Simulation summary

Calculations on an O atom (bonded to 2 In and 1 Ga; 3.35 Å from the defect) at an O vacancy (charge 0; the missing O was bonded to 3 In and 1 Ga; nearest metals In at 1.9 Å, In at 2.0 Å, In at 2.5 Å, Ga at 2.5 Å and Ga at 2.9 Å) in InGaZnO$_4$ (amorphous) with r2SCAN meta-GGA (remark: such values missed their lab check; a learned potential made the glass) yield a quadrupole coupling C_Q of ¹⁷O of 4.67 MHz and a field-gradient asymmetry η of 0.26.